1. 4-layer stack of BN in Ab Bc Cb Ac stacking, sites lettered from the bottom, anions in capitals: rev-vdW-DF2 (remark: not checked against measurements) mean electrostatic potential at layer 2's atoms minus layer 1's (from the bottom) 160.6 mV, mean electrostatic potential at layer 3's atoms minus layer 2's (from the bottom) 0.0 mV, mean electrostatic potential at layer 4's atoms minus layer 3's (from the bottom) -160.6 mV